Calculated properties

Task: estimate the DFT-PBEsol result for a gallium atom occupying a mercury lattice site in HgBa2 (I4/mmm) (1/9 substitution).
Answer: substitutional energy 0.33 eV

Task: estimate the DFT (r2SCAN) result for Mo2NbTa2S10 (Cm).
Answer: electronic density of states near the Fermi level (within about 0.4 eV) 0.380 states/eV per atom

Q: What does MS1 give for a SnAg4Sb(101) slab (P4/mmm) (13.6 Å slab) (remark: doubtful: it includes the strain energy of another functional's geometry)?
A: The surface energy γ is 0.64 J/m^2.

Task: estimate the DFT (r2SCAN) result for In2Cu2Pd2ZrHf (P-4m2).
Answer: crystallographic density D_x 10.26 g/cc, mean nearest-neighbor separation 2.794 angstrom, mean Zr–neighbor distance (8 nearest neighbors) 2.825 angstrom and mean Hf–neighbor distance (8 nearest neighbors) 2.784 angstrom